{"compound": "CdGeI4", "space_group": "Pm", "system": "sheet, 2L", "method": "HSE06@PBE", "remark": "doubtful: the step to a band edge, which was taken from another method's bands, may not hold here", "theoretical energy gap [eV]": 2.7}
{"compound": "Ta3Nb3P4N2", "space_group": "C2", "method": "PBE", "mean interatomic distance between phosphorus and its 6 nearest neighbouring atoms [angstrom]": 2.479, "mean interatomic distance between nitrogen and its 6 nearest neighbouring atoms [angstrom]": 2.410}
{"compound": "(110) fcc Co surface", "system": "film 8.6 angstroms in thickness", "experimental value": "Co (Fm-3m): mean surface energy = 1.95 J/m² (solid at melting point)", "method": "PBEsol", "surface energy [J/m^2]": 2.9}
{"compound": "GaIn2P3", "space_group": "Cmc21", "method": "PBE", "remark": "doubtful", "total (electronic + ionic) dielectric constant": 14}